Simulation summary

[r2SCAN] W2ReB2 (space group P4/mbm), no spin: shear modulus = 171 GPa, Young's modulus = 443 GPa
[r2SCAN+U] cubic O6 Pa1 Rb2 Ta1 (space group #225): shear modulus = 90.4 GPa, Young's modulus = 230 GPa
[r2SCAN+U] monoclinic F6 Mn2 Na4 O7 P2 (space group #13): shear modulus = 23 GPa, Young's modulus = 60 GPa
[r2SCAN] tetragonal O4 Pb1 Zr1 (space group #88): shear modulus = 42 GPa, Young's modulus = 116 GPa
[r2SCAN] rhombohedral La1 Rh1 Zn2 (space group #166), treated as non-magnetic: shear modulus = 21 GPa, Young's modulus = 59 GPa
[r2SCAN] hexagonal B1 P2 Ti3 V3 (space group #189): shear modulus = 119 GPa, Young's modulus = 295 GPa
[r2SCAN+rVV10] monoclinic Mg1 O12 Rb2 Sb4 (space group #12): shear modulus = 25.4 GPa, Young's modulus = 66.5 GPa
[r2SCAN] rhombohedral N4 Nb3 Y1 (space group #166): shear modulus = 147.1 GPa, Young's modulus = 375 GPa
[r2SCAN] tetragonal Ce1 N2 Th1 (space group #129): shear modulus = 86.2 GPa, Young's modulus = 218 GPa
[r2SCAN] SrAu2O4 (space group I41/a): shear modulus = 45 GPa, Young's modulus = 119 GPa
[r2SCAN+rVV10] monoclinic Al1 Cs1 O6 Ti2 (space group #12): shear modulus = 39 GPa, Young's modulus = 102 GPa
[PBE] alpha-rhenium(IV) oxide: shear modulus = 118 GPa, Young's modulus = 311 GPa